{"formula": "Ta₄Si₃Ge", "sg": "C2/m", "xc": "optB86b-vdW", "calculated band gap [eV]": 0.00}
{"formula": "Mg₇S₂Se₃Te₂", "sg": "R3m", "case": "+2% biaxial strain parallel to (0001)", "xc": "HSE06 hybrid DFT", "calculated band gap [eV]": 2.33}
{"formula": "Ca₃SeC₃", "sg": "P6̄m2", "case": "uniaxially strained by -1.5% along [0001]", "xc": "r2SCAN meta-GGA", "calculated band gap [eV]": 1.47}
{"formula": "MgZnS₂", "sg": "P4̄m2", "case": "+1% biaxial strain parallel to (001)", "xc": "DD-r2SCANH", "calculated band gap [eV]": 4.42}